Simulation summary

According to GGA-PBEsol, BaTaIrO6 (P312, #149) (remark: without LO-TO splitting) has a highest-frequency Γ mode without LO–TO splitting of 707 cm^-1.
According to r2SCAN+D3(BJ), C2N2O (Pbca, #61) has a directionally averaged hole effective mass (harmonic mean) of 2.384 mₑ.
At the GGA-PBEsol level, Ba2Ru3O8 (C2/m, #12) shows a DOS near EF (about ±0.4 eV) of 0.663 states/eV per atom.
According to r²SCAN, CaAg2Se4 (I41/a, #88) has an enthalpy of formation of -0.60 eV atom⁻¹.
According to HSE06+BSE, Ge2H2Cl4 (P21/c, #14) has an EB of the lowest-lying direct exciton of 1.606 eV, a lowest bright exciton energy of 3.833 eV and an index of refraction at 589 nm (excitons included) of 1.911.
According to RPA@r2SCAN, PtTi (C2/m) (remark: doubtful: it includes the strain energy of another functional's geometry) has an enthalpy of formation of -0.86 eV atom⁻¹.
At the HSE level, NiWSe4 (P2/c, #13) (-1.5% uniaxial strain along [100]) shows a mean atomic volume of 18.7 A^3/atom.
At the GGA-PBEsol level, Sc3HfCo4 (Pmmm, #47) (-0.75% biaxial strain in the (001) plane) shows a longest Hf–neighbour distance in the first coordination sphere of 2.653 Å and a strain along the (001) plane normal of 0.666 %.